Simulation summary

r²SCAN+rVV10 shifted to the HSE06 gap run on monoclinic C₁₆H₁₈FN (No. 5) finished: long-wavelength refractive index = 1.78, high-frequency dielectric constant ε_∞ = 3.17, index of refraction at 589 nm = 1.86, Δn(λ → ∞) = 0.232, birefringence at 589 nm = 0.321, Abbe number = 11
hybrid DFT (HSE06) run on Gd3CCl3 (I4132) finished: calculated E_g = 0.0 eV
DFT (r2SCAN) run on Pd6Ga2Al (P42/mnm) finished: Im ε_inter at ħω = 3 eV = 9.0, Im ε_inter at ħω = 5 eV = 5.7
DFT (r2SCAN) run on Y7S (Cmcm) finished: magnetic moment per atom = 0.0 μB/atom
DFT (r2SCAN) run on cubic SrBe₁₃ (No. 226) finished: perceptual lightness L* = 78, a* = 0.00, CIELAB b* = 7, colour coordinate C* (CIELAB) = 7
DFT (r2SCAN) run on monoclinic RbKHfO₃ (No. 15) finished: b-axis electron effective mass = 0.45 mₑ, electron effective mass m_e* at 4° to [101] = 0.48 mₑ, electron effective mass m_e* at 9° to [101̄] = 0.50 mₑ
DFT (r2SCAN) run on CaPdCu4 (P-6m2) finished: plasma frequency = 5.49 eV, rms electron group velocity at E_F = 7.69 ×10⁵ m/s, ρλ = 13.1 ×10⁻¹⁶ Ω m², minimum unscreened plasma frequency = 5.37 eV, maximum plasma energy ħω_p = 5.72 eV, ρλ along the most favorable axis = 11.9 ×10⁻¹⁶ Ω m²
DFT (r2SCAN) run on orthorhombic ScAgSi (No. 62) finished: absorption cross section per particle volume (C_abs/V) for a small sphere immersed in water, 400 to 700 nm = 14 μm²/μm³, absorption cross section per particle volume (C_abs/V) for a small sphere immersed in water, 700 to 1350 nm = 3.1 μm²/μm³
DFT (r2SCAN) run on rhombohedral Cr₂GeN (No. 166) finished: electron occupation of the 2p subshell per nitrogen atom = 4.2, centroid of the occupied N 2p PDOS (E_F = 0) = -5.67 eV
r²SCAN shifted to the HSE06 gap run on CdSc2S4 (Fd-3m) finished: long-wavelength refractive index = 2.48, high-frequency dielectric constant ε_∞ = 6.17, index of refraction at 589 nm = 2.69, E_onset (direct absorption, α = 1/μm) = 2.16 eV, calculated excess of the optical onset over the energy gap = 0.19 eV, E_onset (direct absorption, α = 10/μm) = 3.55 eV
DFT (r2SCAN) run on orthorhombic La₂Ni₃Si₆ (No. 65) finished: ⟨V_Bader⟩(La) = 20.2 Å^3, ⟨V_Bader⟩(Ni) = 14.1 Å^3, ⟨V_Bader⟩(Si) = 16.5 Å^3
r²SCAN+rVV10 run on tetragonal Cs₂ReOCl₅ (No. 107) finished: E_f = -1.7 eV atom⁻¹
r²SCAN+rVV10 run on monoclinic Na₃CePa₂Se₆ (No. 12) finished: density of electronic states at ε_F = 0.31 per eV per atom
r²SCAN+rVV10 run on trigonal Nb₃I₇Cl (No. 156) finished: electron occupation of the 4d subshell per niobium atom = 4.1, Nb 4d-band center vs. VBM (occupied states) = -2.63 eV, electron occupation of the 5p subshell per iodine atom = 5.2, I 5p-band center vs. VBM (occupied states) = -3.37 eV, electron occupation of the 3p subshell per chlorine atom = 5.1, Cl 3p-band center vs. VBM (occupied states) = -6.30 eV
DFT (r2SCAN) run on hexagonal V₄InGeC₂ (No. 187) finished: bulk modulus = 182 GPa
r²SCAN+rVV10 shifted to the HSE06 gap run on monoclinic Ge₂SiAs₃ (No. 12) finished: refractive index at 589 nm for light polarized along a = 3.88, real part of the refractive index for E ∥ b at 589 nm = 4.03, refractive index at 589 nm normal to the ab plane = 4.14